Calculated properties

elementary step Al(CH3CH(CH2)CH3)3Cl* + RuCl3* → Al(CH3CH(CH2)CH3)2Cl* + Ru(CH3CH(CH2)CH3)Cl3* on the mixed Al/Ru termination of RuAl(110)
functional: harmonic transition-state theory on r²SCAN+rVV10//rev-vdW-DF2
remark: the same calculation in rev-vdW-DF2 missed its lab check on barriers; the slab's lower magnetic state isn't used
log10 of the site-normalized forward rate constant in s⁻¹ at unit coverages, 200 °C: 6.1
log10 of the site-normalized forward rate constant in s⁻¹ at unit coverages, 300 °C: 7.2
log10 of the site-normalized forward rate constant in s⁻¹ at unit coverages, 400 °C: 7.9
log10 of the reverse rate constant in s⁻¹ at 300 °C, per site at unit coverages: -9.4

AlClI3* dissociating to AlI3* + Cl* on Al/Cu-terminated η2-CuAl(001) (b < c < a)
functional: harmonic transition-state theory on optB88-vdW//rev-vdW-DF2
remark: the same calculation in rev-vdW-DF2 missed its lab check on barriers
log₁₀ of the forward rate constant kf (s⁻¹) at 200 °C: 12.3
log₁₀ of the forward rate constant kf (s⁻¹) at 300 °C: 12.4
log₁₀ of the forward rate constant kf (s⁻¹) at 400 °C: 12.4
log10 of the reverse rate constant in s⁻¹ at 300 °C, per site at unit coverages: 11.5